First-principles data

compound, case, theory, remark, average Bader charge q of non-cation-bound H2O at the surface [e]
free-standing α-PbO2-type (Pbcn) GeO2(001) slab with 6 cation layers, "orientation referred to a 4.3 Å × 5.3 Å × 4.8 Å cell, 2×1 periodic cell, after adsorption of 5 H2O per 46 Å² on each face", r2SCAN+rVV10, not checked against measurements, 0.01